First-principles data

Within r2SCAN meta-GGA, ScHf2Ir9 in P4/mmm is found to have a small-sphere absorption in water over the 400–700 nm range of 12 μm²/μm³ and a small-sphere absorption in water over the 700–1350 nm range of 4.5 μm²/μm³.
Within r2SCAN meta-GGA, Ba3In2 in C2/c is found to have a small-sphere absorption in water over the 400–700 nm range of 26 μm²/μm³ and a small-sphere absorption in water over the 700–1350 nm range of 7.4 μm²/μm³.
CaScTiPt2 in I-4m2 was studied in r2SCAN meta-GGA, where its small-sphere absorption in water over the 400–700 nm range equals 20 μm²/μm³ and its small-sphere absorption in water over the 700–1350 nm range equals 7.7 μm²/μm³.
Within r²SCAN+rVV10, AuTeSe in P3m1 is found to have a small-sphere absorption in water over the 400–700 nm range of 15 μm²/μm³ and a small-sphere absorption in water over the 700–1350 nm range of 1.4 μm²/μm³.